Simulation summary

At the TASK level, iron substituting for gallium together with added hydrogen near the amorphous Al2O3/amorphous InGaZnO4 interface (2.3 Å into the amorphous InGaZnO4 from interface 1) (remark: one site in one model; shallow levels aren't counted) shows a stable charge with the Fermi level at the VBM of amorphous InGaZnO4 of 2 e and a stable charge with the Fermi level at the CBM of amorphous InGaZnO4 of 1 e.
At the r²SCAN level, the N_O substitutional defect near the amorphous SiO2–amorphous InGaZnO4 interface, model 2 (3.5 Å into the amorphous InGaZnO4 from interface 1) (remark: one site in one model; shallow levels aren't counted) shows a stable charge with the Fermi level at the VBM of amorphous InGaZnO4 of 1 e and a stable charge with the Fermi level at the CBM of amorphous InGaZnO4 of -1 e.